Calculated properties

According to PBEsol+D3, K4ICl7 [P1, #1] (remark: doubtful: it includes the strain energy of another functional's geometry) has an energy of mixing from KCl2 and KI2 in the C2/m structure of 47.54 meV/atom.